quadruple perovskite CaCu3Mn4O12 (Im-3), (100) surface, ending in CaCu3O4 over 2 O, from the bulk band edges; DFT-HSE06; IP 5.21 eV